Formula	Symmetry	Theory	Mean atomic volume [A^3/atom]
monoclinic InPS2Te2	C2, no. 5	PBE+D3(BJ)	29.3
pyrochlore lead pyrotantalate	Fd-3m, no. 227	PW91+U	14.3